Calculated properties

r²SCAN on HSE06 geometries run on alpha-gallium(III) nitride, Sn–vacancy defect pair (Sn(Ga)–V(N)), charge +1, spin 1/2, about C1 symmetry, nucleus: Ga with 4 N at 1.94 to 1.96 Å, 5.18 Å from the atom with the most spin (remark: the isotropic part lacks core polarization; in a test radical the isotropic part was over 25% off the all-electron value) finished: ⁶⁹Ga isotropic hyperfine coupling = 54.5 MHz, Ga-69 dipolar hyperfine constant A_dip (A∥ = A_iso + 2A_dip) = 3.58 MHz